Calculated properties

SiO2(101) (α-cristobalite, 4.9 single silanols/nm²), reaction O-H* + In(acac)3 → O-In(acac)2* + Hacac (first ligand exchange), 1.63 nm² cell by r2SCAN+rVV10 (remark: not checked against measurements) => adsorption energy before reaction (negative if bound) -1.55 eV, reaction energy (from the separated reactants to the separated products) -0.49 eV, reaction energy (from the separated reactants to the separated products, at the best site found) -0.86 eV, reaction energy (from the separated reactants to the adsorbed products, before desorption) -1.51 eV, desorption energy of the gaseous product 1.02 eV